Calculated properties

Task: estimate the r2SCAN meta-GGA result for orthorhombic Ti$_3$Bi (Cmcm, No. 63).
Answer: total magnetic moment per atom 0.0 Bohr magnetons per atom

Q: What does r2SCAN meta-GGA give for triclinic Na$_4$GeO$_4$ (P-1, No. 2)?
A: The total magnetic moment per atom is 0.0 Bohr magnetons per atom.

Task: estimate the r²SCAN+U+rVV10 result for NaCu3F7 (C2/c).
Answer: total magnetic moment per atom 0.0 Bohr magnetons per atom

Task: estimate the r²SCAN+rVV10 result for tetragonal Al$_2$SiTe (P-4m2, No. 115).
Answer: total magnetic moment per atom 0.0 Bohr magnetons per atom